DFT results

An ordered alloy with Se substituting for 1 of 16 Si atoms in silicon (Si) [Fd3̄m] (cell formula Si₁₅Se, SG R3m, charge 0, shear plane (111), shear direction [112̄], other σij = 0) was studied in r2SCAN meta-GGA (remark: the structure may change to another form before the highest stress; the cell distorts with no load, and only one orientation of that was followed; a metastable form, as the cell has a lower one with no load), where its Si-Se bond length (most elongated bond of this type) under a shear strain of 12.2% equals 2.591 Å, its Si-Se bond length (most elongated bond of this type) under a shear strain of 15.8% equals 2.607 Å, its Si-Se bond length (most elongated bond of this type) under a shear strain of 19.2% equals 2.614 Å, its Si-Se bond length (most elongated bond of this type) under a shear strain of 22.8% equals 2.607 Å, its Si-Se bond length (most elongated bond of this type) under a shear strain of 26.2% equals 2.595 Å and its Si-Se bond length (most elongated bond of this type) under a shear strain of 29.8% equals 2.600 Å.